We ran DFT (r2SCAN) on CuBeGaSe3 in Cm and found that its strongest IR peak position is 410 cm⁻¹, its integrated IR intensity (strongest peak) is 422 km/mol, its total infrared absorption intensity is 1693 km/mol and its highest polar longitudinal optical phonon frequency is 532 cm⁻¹. We ran DFT (r2SCAN) on α-Y2Si2O7 in P-1 and found that its strongest IR peak position is 843 cm⁻¹, its integrated IR intensity (strongest peak) is 539 km/mol, its total infrared absorption intensity is 8868 km/mol and its highest polar longitudinal optical phonon frequency is 1083 cm⁻¹. When monoclinic NaGa(NH$_{2}$)$_{4}$ in P2$_{1}$/c is calculated with r2SCAN+rVV10 and r2SCAN, the strongest IR peak position is 661 cm⁻¹, the integrated IR intensity (strongest peak) is 229 km/mol, the total infrared absorption intensity is 2716 km/mol and the highest polar longitudinal optical phonon frequency is 3555 cm⁻¹. We ran DFT (r2SCAN) on hexagonal KSr(CO$_{3}$)F in P$\bar{6}$m2 and found that its strongest IR peak position is 1441 cm⁻¹, its integrated IR intensity (strongest peak) is 2346 km/mol, its total infrared absorption intensity is 3287 km/mol and its highest polar longitudinal optical phonon frequency is 1519 cm⁻¹.